DFT results

LaMg₂Zn₂Sn₂ (space group No. 166) by r2SCAN -> D(EF) 0.26 per eV per atom
MgFe₂SbO₆ (space group No. 1) by HSE06 -> calculated smallest direct band-gap energy Eg,dir 2.20 eV, calculated Eg^SOC 1.44 eV
Nb3MoCo2 (space group Fmm2) by r2SCAN -> ε″ (interband, 0.5 eV) 118, ε″ (interband, 0.75 eV) 71, ε″ (interband, 1 eV) 57, ε″ (interband, 1.25 eV) 47, ε″ (interband, 1.5 eV) 44, ε″ (interband, 2 eV) 34
Fr2ScInF6 (space group Fm-3m) by HSE06 -> calculated band gap 5.0 eV
SrCa₂Pd₈Pt (space group No. 166) by r2SCAN -> ρλ along the worst axis 35.5 ×10⁻¹⁶ Ω m²
Ce₄RuAt₅ (space group No. 12) by r2SCAN+rVV10 -> formation energy per atom -1.1 eV/atom
Sc5SbTe4 (space group I4/m) by r2SCAN+rVV10 -> ε″ (interband, 3 eV) 7.6, ε″ (interband, 5 eV) 8.7
Ca3PdPt8 (space group R3m) by r2SCAN -> calculated band gap 0.0 eV
Zr₃NiGa₃ (space group No. 12) by r2SCAN -> Zr 4d PDOS at EF (states/eV/Zr atom) 0.99, Ni 3d PDOS at EF (states/eV/Ni atom) 0.63, Ga 4s PDOS at EF (states/eV/Ga atom) 0.012, Ga 4p PDOS at EF (states/eV/Ga atom) 0.20
Ba₃Sr₁₂La (space group No. 123) by r2SCAN -> d ln M/d ln V 1.06, bulk modulus (K) 10.9 GPa
SrCaCuAs₂ (space group No. 36) by r2SCAN -> unscreened plasma frequency 2.39 eV, RMS Fermi velocity 3.03 ×10⁵ m/s, resistivity–mean free path product (ρλ) 27.9 ×10⁻¹⁶ Ω m², ħω_p,min 1.63 eV, maximum Drude plasma frequency 3.13 eV, ρλ product along the best axis 17.5 ×10⁻¹⁶ Ω m²
MnGe₃I₈ (space group No. 166) by r2SCAN+U+rVV10 -> me* 0.40 m0
SrPdGe (space group No. 109) by r2SCAN -> ρλ along the worst axis 41.3 ×10⁻¹⁶ Ω m²
Y₃Pd₄In₇ (space group No. 12) by r2SCAN -> L* (CIELAB colour) 82, CIELAB a* 0.00, CIE b* 12, metric chroma C*ab 12
Lu₂Cu(SO₄)₂(TeO₃)₂ (space group No. 2) by r2SCAN+U -> formation energy per atom -2.1 eV/atom
NiPd9Pt2 (space group P4/mmm) by r2SCAN -> atomic volume 15 Å³ per atom
YCo₂ (space group No. 191) by r2SCAN -> ε′(633 nm) 12, imaginary relative permittivity (2nk) at 633 nm 28
KNbH2Cl8 (space group P-1) by r2SCAN+rVV10 -> m*_DOS,h 11 m0, effective density of states in the valence band at 300 K 9e+20 cm^-3, energy separation ΔE to the next valence band 0.00 eV
TiNbSi₂Sb₂ (space group No. 99) by r2SCAN -> minimum Si–Si interatomic distance 2.57 Å, closest Ti–Si contact distance 2.67 Å, closest Nb–Si contact distance 2.69 Å, closest Ti–Sb contact distance 2.81 Å, closest Nb–Sb contact distance 2.85 Å
ZrMn12 (space group C2) by r2SCAN -> stiffness coefficient c46 -2.8 GPa
Mg₂NiGa₈ (space group No. 123) by r2SCAN -> spectral width of the hyperbolic regime 0.00 eV, mean imaginary part of the interband dielectric function from 800 to 2500 nm 80
Rb₂GeTe₃O₁₂ (space group No. 166) by r2SCAN -> magnitude of CQ(Ge) 4.15 MHz, highest ν_NQR(Ge) 0.691 MHz, tellurium electric field gradient (Vzz) -16.4 ×10²¹ V/m², tellurium electric field gradient (EFG) asymmetry parameter 0.19
BeAs2 (space group C2/c) by r2SCAN -> average Bader charge of Be 1.56 e, average Bader charge of As -0.78 e
C₄H₁₂O₆P₂ (space group No. 2) by r2SCAN+rVV10 shifted to the HSE06 gap -> long-wavelength limit of the optical refractive index n∞ 1.56, ion-clamped dielectric constant 2.43, refractive index n (λ = 589 nm) 1.57, optical anisotropy Δn in the long-wavelength limit 0.037, optical anisotropy Δn (589 nm) 0.039, Abbe number Vd 77
B₆P (boron subphosphide) (space group No. 166) by HSE06 -> calculated smallest direct band-gap energy Eg,dir 3.48 eV, calculated Eg^SOC 3.22 eV [measured: band gap = 3.3 eV (boron carbide type, 300 K, indirect, E perpendicular to c, optical absorption)]
BaWO4 (space group P21/c) by r2SCAN + SOC -> magnitude of the valence-band spin splitting 0.00 meV, spin-splitting parameter α of the valence band 0.00 eV Å, conduction-band spin splitting 0.00 meV, conduction-band spin-splitting coefficient α 0.00 eV Å
FrYMnSe3 (space group Cmcm) by r2SCAN+rVV10 -> energy above the hull (EAH) 0.0 meV/atom, mass density 5.41 g/cm^3, DFT+SOC formation energy -1.677 eV/atom
Ni8Zn2In (space group C2/m) by r2SCAN -> average Bader charge of Ni -0.13 e, average Bader charge of Zn 0.27 e, average Bader charge of In 0.51 e
Mg₄NF₅ (space group No. 12) by r2SCAN -> formation energy per atom -3.0 eV/atom
Sc₂NiPtSb₂ (space group No. 6) by HSE06 -> calculated band gap 0.3 eV
zircosulfate (Zr(SO₄)₂·4H₂O) by r2SCAN+rVV10 -> m*_DOS,h 9.0 m0, effective density of states in the valence band at 300 K 6.8e+20 cm^-3, energy separation ΔE to the next valence band 0.00 eV
CuAu₆Sn (space group No. 12) by r2SCAN -> average Bader charge of Cu 0.30 e, average Bader charge of Au -0.18 e, average Bader charge of Sn 0.77 e